Computed values

- Cu2ZrN2 (P-3m1): PBEsol (remark: doubtful) N(E) within ~0.2 eV of EF 0.025 states/eV per atom
- Re2AgGa (P4/mmm): PBE (remark: doubtful: it includes the strain energy of another functional's geometry) formation enthalpy 0.67 eV per atom
- Cs₂I₆PbSn (#83), (001) in-plane biaxial strain of -2.4%: PBE electron band mass 0.13 m0
- NiPd₂PtSi₄ (#6), (001) in-plane biaxial strain of +3%: PBEsol N(E) within ~0.2 eV of EF 0.253 states/eV per atom, ΔE vs. the undeformed cell 19.84 meV/atom, mean in-plane stress σ∥ (positive = tensile) 7.141 GPa
- Cu₂LaSi₂ (#139), +4.5% [110] uniaxial strain: PBEsol N(E) within ~0.2 eV of EF 0.289 states/eV per atom, ΔE vs. the undeformed cell 13.26 meV/atom
- FeNbSe4 (P-6m2), -2.4% biaxial strain in the (0001) plane: LDA net magnetization 0.24 Bohr magnetons per atom
- PdSe₄Zr (#10), +1.2% [001] uniaxial strain: rev-vdW-DF2 largest Se–ligand distance in the first coordination shell 2.698 Å, ⟨ε⊥⟩ -0.370 %
- zinc silicon nitride (#160): LDA lowest zone-center optical phonon frequency (negative if imaginary) 167.8 cm⁻¹